perovskite LuGaO3 in Pnma by r²SCAN → electron density of states mass 0.40 m_e, effective density of conduction states at 300 K 6.3e+18 per cm³, distance to the next conduction band 2.15 eV, hole mass 7.4 m_e, hole density of states mass 11 m_e, effective density of valence states at 300 K 9.8e+20 per cm³
BaSrS2 in P63/mmc by r2SCAN+rVV10 → electron density of states mass 1.4 m_e, effective density of conduction states at 300 K 3.9e+19 per cm³, distance to the next conduction band 0.61 eV, hole mass 0.66 m_e, hole density of states mass 0.79 m_e, effective density of valence states at 300 K 1.8e+19 per cm³
monoclinic RbTlAgF<sub>6</sub> in #5 by r²SCAN → electron density of states mass 12 m_e, effective density of conduction states at 300 K 1e+21 per cm³, distance to the next conduction band of its spin 1.54 eV, distance to the conduction bottom of the other spin 1.58 eV, hole mass 19 m_e, hole density of states mass 11 m_e
tetragonal NiC<sub>4</sub>N<sub>6</sub> in #136 by r²SCAN → electron density of states mass 1.6 m_e, effective density of conduction states at 300 K 5.1e+19 per cm³, distance to the next conduction band of its spin 0.23 eV, distance to the conduction bottom of the other spin 2.30 eV, hole mass 2.8 m_e, hole density of states mass 2.2 m_e
orthorhombic Cs<sub>2</sub>RbMgBr<sub>5</sub> in #71 by r2SCAN+rVV10 → electron density of states mass 0.39 m_e, effective density of conduction states at 300 K 6.1e+18 per cm³, distance to the next conduction band 0.96 eV, hole mass 1.9 m_e, hole density of states mass 5.0 m_e, effective density of valence states at 300 K 2.8e+20 per cm³
rhombohedral ordered MnIn<sub>0.5</sub>Ga<sub>0.5</sub>O<sub>3</sub> in #146 by r2SCAN+U → electron density of states mass 3.1 m_e, effective density of conduction states at 300 K 1.4e+20 per cm³, distance to the next conduction band of its spin 0.42 eV, distance to the conduction bottom of the other spin 1.24 eV, hole mass 1.5 m_e, hole density of states mass 2.5 m_e
monoclinic ZnV<sub>3</sub>O<sub>8</sub> in #8 by r2SCAN+U → electron density of states mass 4.7 m_e, effective density of conduction states at 300 K 2.5e+20 per cm³, distance to the next conduction band of its spin 0.43 eV, distance to the conduction bottom of the other spin 0.19 eV, hole mass 5.6 m_e, hole density of states mass 7.2 m_e
rhombohedral Ba<sub>2</sub>Mg(BO<sub>3</sub>)<sub>2</sub> in #166 by r²SCAN → electron density of states mass 2.9 m_e, effective density of conduction states at 300 K 1.2e+20 per cm³, distance to the next conduction band 0.01 eV, hole mass 1.6 m_e, hole density of states mass 1.9 m_e, effective density of valence states at 300 K 6.5e+19 per cm³
monoclinic Rb<sub>2</sub>CdPuS<sub>4</sub> in #10 by r2SCAN+rVV10 → electron density of states mass 3.8 m_e, effective density of conduction states at 300 K 1.8e+20 per cm³, distance to the next conduction band of its spin 0.02 eV, distance to the conduction bottom of the other spin 1.30 eV, hole mass 0.98 m_e, hole density of states mass 1.9 m_e
orthorhombic ordered Cs<sub>0.2</sub>K<sub>0.8</sub>I in #71 by r2SCAN+rVV10 → electron density of states mass 0.35 m_e, effective density of conduction states at 300 K 5.1e+18 per cm³, distance to the next conduction band 0.63 eV, hole mass 2.7 m_e, hole density of states mass 3.7 m_e, effective density of valence states at 300 K 1.8e+20 per cm³
monoclinic C<sub>14</sub>H<sub>8</sub>Br<sub>2</sub> in #15 by r2SCAN+rVV10 → electron density of states mass 5.6 m_e, effective density of conduction states at 300 K 3.3e+20 per cm³, distance to the next conduction band 0.08 eV, hole mass 3.3 m_e, hole density of states mass 4.2 m_e, effective density of valence states at 300 K 2.2e+20 per cm³
monoclinic Sr<sub>2</sub>Zn(OH)<sub>6</sub> in #14 by r²SCAN → electron density of states mass 0.41 m_e, effective density of conduction states at 300 K 6.7e+18 per cm³, distance to the next conduction band 2.33 eV, hole mass 5.4 m_e, hole density of states mass 5.4 m_e, effective density of valence states at 300 K 3.1e+20 per cm³